Simulation summary

RPBE gives the (100) surface of Ca4YNi8Si2 (space group I41/a) (remark: on the CaNi side of (100), next to Ca, Ni and Y) an activation barrier E_a for N2(ads) dissociation calculated with the RPBE functional of 0.77 eV and a N2 dissociation TS energy (RPBE) of -0.04 eV.

RPBE gives Y3Ru2In(110) (space group Cmcm) (remark: on (110), next to Ru and Y) an activation barrier E_a for N2(ads) dissociation calculated with the RPBE functional of 0.60 eV and a DFT-RPBE energy of side-by-side N2 dissociation products of -1.31 eV.

RPBE predicts that Sc5Co4Ni4Si2(100) (space group I4_1/a) (remark: on the ScNi side of (100), next to Co, Ni and Sc) has an activation barrier E_a for N2(ads) dissociation calculated with the RPBE functional of 0.60 eV and a DFT-RPBE energy of side-by-side N2 dissociation products of -2.54 eV.

RPBE gives NaLa3Tl4(110) (space group Im-3m) (remark: on the LaTl side of (110), next to La) an activation barrier E_a for N2(ads) dissociation calculated with the RPBE functional of 0.62 eV.

RPBE gives LiSm2Ni2(110) (space group P4/mbm) (remark: on (110), next to Li, Ni and Sm) an activation barrier E_a for N2(ads) dissociation calculated with the RPBE functional of 0.73 eV.

RPBE gives the (0001) surface of Ca2Fe9Al8 (space group R-3m) (remark: on the Al side of (0001), next to Ca and Fe) an activation barrier E_a for N2(ads) dissociation calculated with the RPBE functional of 0.69 eV and a DFT-RPBE energy of side-by-side N2 dissociation products of -1.96 eV.

RPBE predicts that Sc2CoNi2Si(101) (space group Amm2) (remark: on the first side of (101), next to Co, Ni, Sc and Si) has an activation barrier E_a for N2(ads) dissociation calculated with the RPBE functional of 0.93 eV, a dissociative adsorption barrier of gas-phase N2 (RPBE) of 0.27 eV, a DFT-RPBE energy of side-by-side N2 dissociation products of -2.04 eV and a N2 dissociation TS energy (RPBE) of 0.27 eV.

RPBE gives the (101) surface of Lu6Y6Ni2CuGa3Ge6 (space group Pm) (remark: on the second side of (101), next to Lu and Ni) an activation barrier E_a for N2(ads) dissociation calculated with the RPBE functional of 0.52 eV.

RPBE gives LaRu2Si(001) (space group I4_1/amd) (remark: on the La side of (001), next to La and Ru) an activation barrier E_a for N2(ads) dissociation calculated with the RPBE functional of 0.77 eV, a DFT-RPBE energy of side-by-side N2 dissociation products of -0.99 eV and a N2 dissociation TS energy (RPBE) of 0.11 eV.

RPBE gives SmNiGa(101) (space group Pnma) (remark: on (101), nearest to Ni) an activation barrier E_a for N2(ads) dissociation calculated with the RPBE functional of 1.08 eV, a dissociative adsorption barrier of gas-phase N2 (RPBE) of 0.59 eV, a DFT-RPBE energy of side-by-side N2 dissociation products of -0.38 eV and a N2 dissociation TS energy (RPBE) of 0.59 eV.

RPBE predicts that YThSi2(001) (space group C2/c) (remark: on (001), next to Si, Th and Y) has an activation barrier E_a for N2(ads) dissociation calculated with the RPBE functional of 0.58 eV, a N2 dissociation TS energy (RPBE) of -0.06 eV and a DFT-RPBE energy of side-by-side N2 dissociation products of -2.18 eV.

RPBE gives the (100) surface of Zr3Ru4Bi (space group P4/mmm) (remark: on the ZrRu side of (100), next to Ru and Zr) an activation barrier E_a for N2(ads) dissociation calculated with the RPBE functional of 0.86 eV, a N2 dissociation TS energy (RPBE) of -0.02 eV and a DFT-RPBE energy of side-by-side N2 dissociation products of -1.86 eV.